Computed values

TiNi4Al5 (P4/mmm), (110) surface, 8.1 Å film | r2SCAN | work function 4.62 eV
Sn3CuO4 (Amm2), sheet, 2 layers | r2SCAN+SOC (remark: doubtful) | work function 4.72 eV